First-principles data

r²SCAN run on CeRuGeH2 (Cmcm) finished: magnetic moment at the Ce site = 0.77 μ_B
r²SCAN+U run on MgFeV(P2O7)2 (P1) finished: electric field gradient Vzz at Mg = -2.25 ×10²¹ V/m², ηQ(Mg) = 0.08, magnitude of e²qQ/h at the Mg site = 10.8 MHz, Mg NQR frequency ν_NQR (highest line) = 3.24 MHz, electric field gradient Vzz at Fe = -5.83 ×10²¹ V/m², ηQ(Fe) = 1
r²SCAN run on SnTaV3O12 (R3c) finished: density = 3.72 g/cm^3
r²SCAN+U+rVV10 run on Cs2InTiI6 (C2/m) finished: number of 5p electrons per cesium atom in filled states = 6.0, DOS-weighted average of E − E_VBM over occupied Cs 5p states = -8.23 eV, number of 5s electrons per indium atom in filled states = 1.9, DOS-weighted average of E − E_VBM over occupied In 5s states = -2.84 eV, number of 5p electrons per indium atom in filled states = 1.1, number of 3d electrons per titanium atom in filled states = 2.5